Calculated properties

With r²SCAN, we obtain for manganese selenogallate (MnGa2Se4) in #82 (under uniaxial strain of +1% in the [001] direction) a magnetic moment of 0.71 μB/atom.